tetragonal Cu7Pb [I4/mmm], keeping the Fe7Pb lattice by DFT (LDA) => electronic density of states near the Fermi level (within about 0.2 eV) 0.291 states/eV per atom
monoclinic Y2CoFeCSi2 [Cm] by DFT (LDA) => electronic density of states near the Fermi level (within about 0.2 eV) 0.523 states/eV per atom
Fe7Co [I4/mmm] by DFT-r2SCAN => electronic density of states near the Fermi level (within about 0.2 eV) 0.576 states/eV per atom, spin polarization near E_F -56.39 %, VRH shear modulus G 74.45 GPa, VRH-averaged elastic modulus E 196.7 GPa, C11 304.9 GPa, C12 85.67 GPa
PbSnZn2Se4 [R3m] by DFT (LDA) => electronic density of states near the Fermi level (within about 0.2 eV) 0.072 states/eV per atom